- orthorhombic Al$_2$CoTeO$_8$ (Cmmm, #65), neutral O vacancy (next to 2 Al and 1 Te), 24-atom supercell, elemental reference states: r²SCAN+rVV10 energy of formation 4.28 eV
- hexagonal Ir$_3$Ti$_2$Zr$_3$ (P6$_3$/mcm, #193), neutral Ir vacancy, 32-atom supercell, elemental reference states: PET-OMAD-S (machine-learned potential) energy of formation 3.15 eV
- tetragonal BiLaO$_2$Te (I4mm, #107), neutral La vacancy, 25-atom supercell, elemental reference states: r²SCAN+rVV10 (remark: doubtful: the cell, or its vacuum, may be too small for this result) energy of formation 9.53 eV
- tetragonal AuPd$_3$Ca$_2$Si$_4$ (P$\bar{4}$m2, #115), neutral Pd vacancy (site 3 of 3), 40-atom supercell, elemental reference states: r²SCAN+SOC energy of formation 1.71 eV
- trigonal Mo$_2$Ti$_2$SSe$_7$ (P3m1, #156), neutral Ti vacancy (site 1 of 2), 36-atom supercell, elemental reference states: r²SCAN+D3(BJ) (remark: doubtful: the cells may differ in a second way, such as a distortion that only some of them made, so their differences needn't come from the stated change) energy of formation 4.95 eV
- trigonal BiMgRbCl$_6$ (P312, #149), neutral interstitial Ar, 27-atom supercell, elemental reference states: r2SCAN energy of formation 0.42 eV
- tetragonal MnRbP (P4/nmm, #129), neutral interstitial H, 24-atom supercell, elemental reference states: PET-OMat-S (machine-learned potential) energy of formation -0.01 eV
- tetragonal CoIrW$_2$ (P4/mmm, #123), neutral Ir vacancy, 32-atom supercell, elemental reference states: SOGGA11 (remark: doubtful: it includes the strain energy of another functional's geometry) energy of formation 3.19 eV
- monoclinic V$_2$Ti$_3$ZrSi$_6$ (Pm, #6), neutral Zr antisite on the vanadium site (next to 8 Si, 2 Ti and 2 V), 24-atom supercell, elemental reference states: LDA (remark: doubtful: it includes the strain energy of another functional's geometry) energy of formation -0.19 eV
- monoclinic In$_2$Cu$_2$SiS$_6$ (Cc, #9), neutral In antisite on the Si site, 44-atom supercell, elemental reference states: PBEsol energy of formation 2.19 eV
- Zr2WMoC4 (P2/m), neutral W-on-Mo antisite, 32-atom cell, from the pure elements: r²SCAN+D3(BJ) energy of formation 0.03 eV
- monoclinic Zn$_4$Mg$_2$S$_3$Se$_3$ (Pm, #6), neutral Se vacancy (site 2 of 3), 24-atom supercell, elemental reference states: r2SCAN energy of formation 4.09 eV
- Sc2ZrS3 (P63/mmc), neutral Sc interstitial, 36-atom cell, from the pure elements: r2SCAN energy of formation 3.98 eV
- triclinic Zn$_{11}$NiHf (P$\bar{1}$, #2), neutral interstitial O, 26-atom supercell, elemental reference states: r2SCAN energy of formation -1.57 eV
- tetragonal TlNi$_2$Se$_2$ (I4/mmm, #139), neutral Se antisite on the Ni site, 25-atom supercell, elemental reference states: LDA (remark: doubtful: it includes the strain energy of another functional's geometry) energy of formation 1.18 eV
- Zr8C3N4 (C2/m), neutral Zr vacancy (next to 3 C and 3 N), 30-atom cell, from the pure elements: LDA (remark: doubtful: it includes the strain energy of another functional's geometry) energy of formation 7.34 eV